DFT results

Compound & Symmetry & Case & Theory & Result \\
\hline
Zr3(AsO4)4(O2)2 & P-1, No. 2 & (1-11)-oriented surface, top layer O, then 2 O (out of 3 O), O (out of 3 O) and As & r2SCAN meta-GGA & sphere-integrated magnetic moment of the topmost oxygen atoms 0.00 μ_B \\
gadolinium ruthenium oxide Gd3RuO7 & Cmcm, No. 63 & (101)-oriented surface, top layer a half layer of O, then O and O, from the bulk band edges & r2SCAN meta-GGA & conduction band minimum below the vacuum level 4.86 eV \\
platinum rhodium telluride PtRh2Te6 & P-31m, No. 162 & - & r2SCAN+rVV10 & monolayer strain on release from the crystal -4.5 %; bulk interlayer spacing 5.32 angstrom; shortest interatomic distance between layers 3.45 angstrom \\
C15 YRh2 & - & (111)-oriented surface, top layer a half layer of Y, then Rh and, on the other side, top layer a half layer of Y, then 3 Rh & r2SCAN meta-GGA & γ_avg 1.95 J m⁻²; mean tensile surface stress averaged over in-plane directions 1.9 N/m \\